Task: estimate the MVS result for HfTaSnTe6 [P3m1].
Answer: calculated band gap Eg 0.00 eV

Q: What does PBEsol give for Sc3Pd2Al4 [No. 174] (on the lattice of Sc3Pd2In4)?
A: The c33 is 83.00 GPa, the c44 is 60.17 GPa, the Poisson's ratio (Hill) is 0.197, the longitudinal sound speed in the polycrystalline material is 5.187 km/s, the speed of sound (shear waves, polycrystal) is 3.188 km/s and the Debye temperature (elastic) is 386.7 K.

Task: estimate the r2SCAN+rVV10 result for TaNbRu4 [No. 164] (on the lattice of TaNbCo4).
Answer: density of states within about 0.4 eV of the Fermi energy 0.766 states/eV per atom

Q: What does PBEsol give for CsTmS2 [No. 166] (+2% biaxial strain in the (0001) plane)?
A: The maximum site-projected spin moment is 1.633 μB and the half-trace of the in-plane stress tensor (compression negative) is 1.485 GPa.

Q: What does PBEsol+DMFT give for CaSr2RhO5 [No. 71]?
A: The highest long-lived on-site d-electron moment in the paramagnetic (PM) phase is 0.272 μB, the maximum instantaneous local moment of a d shell is 1.357 μB and the mass enhancement m*/m is 1.314.

Q: What does PBEsol give for Nb5Mo4 [No. 164]?
A: The density of states within about 0.2 eV of the Fermi energy is 0.602 states/eV per atom, the Hill shear modulus is 83.08 GPa, the aggregate Young's modulus Y (VRH) is 222.0 GPa, the Poisson's ratio (Hill) is 0.336, the longitudinal sound speed in the polycrystalline material is 5.936 km/s and the speed of sound (shear waves, polycrystal) is 2.951 km/s.

Task: estimate the HSE06 result for Sr2AuSn [Amm2] (on the lattice of Sr2AuAl).
Answer: speed of sound (shear waves, polycrystal) 1.211 km/s and Debye temperature (elastic) 127.9 K

Q: What does GAM give for MnAgTl2Te4 [No. 121]?
A: The E_f is -0.15 eV/atom.

Task: estimate the r2SCAN+D3(BJ) result for C16H6F4N2O2 [P21/c].
Answer: lowest optical-branch frequency at the BZ center (negative for an imaginary mode) 42.58 cm^-1

Q: What does r2SCAN give for BaYMn2O6 [No. 123]?
A: The density of states within about 0.2 eV of the Fermi energy is 0.104 states/eV per atom, the DOS spin polarization near EF is 100 % and the maximum site-projected spin moment is 3.298 μB.

Task: estimate the r2SCAN result for EuAuZn2Ge [I4mm].
Answer: DOS spin polarization near EF 68.68 %, Hill shear modulus 36.36 GPa, aggregate Young's modulus Y (VRH) 94.65 GPa, c11 138.4 GPa, c12 28.19 GPa and c13 64.49 GPa

Task: estimate the r2SCAN result for TiCr2VC2 [P63/mmc] (remark: doubtful: it includes the strain energy of another functional's geometry).
Answer: E_f -0.22 eV/atom

Task: estimate the r2SCAN+rVV10 result for CoAlCl6 [C2/m].
Answer: a 11.60 angstrom, unit-cell parameter b 10.07 angstrom, unit-cell parameter c 5.817 angstrom, crystal density 2.964 g/cm3, mean distance to the closest neighbouring atom 2.262 angstrom and conventional-cell β 100.1 °

Q: What does r2SCAN give for U2PdC2 [No. 139] (remark: doubtful)?
A: The E_f is -0.37 eV/atom.

Task: estimate the r2SCAN result for YLuCu2In4 [No. 38].
Answer: crystal density 8.407 g/cm3, mean distance to the closest neighbouring atom 2.772 angstrom, a 7.219 angstrom, unit-cell parameter b 4.372 angstrom, unit-cell parameter c 10.64 angstrom and ⟨d⟩ from the Cu site to its 9 NNs 2.858 angstrom

Task: estimate the PBEsol result for Nb4Zn3 [No. 191].
Answer: incompressibility 172 GPa